DFT results

tetragonal TaTe4 (P4/mcc, No. 124)
functional: DFT (PBEsol)
remark: without LO-TO splitting
ω_max(Γ): 182 cm⁻¹

delta′-Ti2N, -3% biaxial strain in the (100) plane
functional: GFN1-xTB (tight binding)
remark: without LO-TO splitting
ω_max(Γ): 391 cm⁻¹

tetragonal Mn2Cd3SeTe4 (I-4m2, No. 119), on the lattice of Cd3Zn2SeTe4
functional: DFT (r2SCAN)
remark: without LO-TO splitting
ω_max(Γ): 212 cm⁻¹

CrB-type NiB, -4.5% uniaxial strain along [010], other dimensions held
functional: hybrid DFT (HSE06)
remark: without LO-TO splitting
ω_max(Γ): 839 cm⁻¹

tetragonal ordered BaS0.5Se0.5 (P4/mmm, No. 123)
functional: DFT (r2SCAN)
remark: without LO-TO splitting
ω_max(Γ): 149 cm⁻¹

tetragonal InZnY2 (P4/mmm, No. 123), -1.2% uniaxial strain along [001]
functional: DFT (r2SCAN)
remark: without LO-TO splitting
ω_max(Γ): 160 cm⁻¹

cubic AgPdLuMg (F-43m, No. 216)
functional: DFT (PBEsol)
remark: without LO-TO splitting
ω_max(Γ): 225 cm⁻¹

Ga3AlAsSb3 (Pmm2)
functional: DFT (PBEsol)
remark: without LO-TO splitting
ω_max(Γ): 331 cm⁻¹

trigonal PbGaO3 (P-31m, No. 162)
functional: MACE-MPA-0 (machine-learned potential)
remark: without LO-TO splitting
ω_max(Γ): 523 cm⁻¹

orthorhombic SnCdPAs (I212121, No. 24)
functional: DFT (PBEsol)
remark: without LO-TO splitting
ω_max(Γ): 317 cm⁻¹

cubic GaAuTi (F-43m, No. 216)
functional: DFT (LDA)
remark: without LO-TO splitting
ω_max(Γ): 239 cm⁻¹

rhombohedral SrBaAsI (R3m, No. 160), +0.8% biaxial strain in the (11-20) plane
functional: DFT (r2SCAN)
remark: without LO-TO splitting
ω_max(Γ): 147 cm⁻¹

ScPtNiZn (I-4m2)
functional: DFT (PBEsol)
remark: without LO-TO splitting
ω_max(Γ): 284 cm⁻¹

trigonal Zr3C2 (P-3m1, No. 164), +0.75% biaxial strain in the (11-20) plane
functional: DFT (r2SCAN)
remark: without LO-TO splitting
ω_max(Γ): 559 cm⁻¹

Ti2MoVN4 (P3m1), on the lattice of Cr2MoVN4
functional: MACE-MPA-0 (machine-learned potential)
remark: without LO-TO splitting
ω_max(Γ): 645 cm⁻¹

MgZrMn4 (F-43m)
functional: DFT (PBEsol)
remark: without LO-TO splitting
ω_max(Γ): 332 cm⁻¹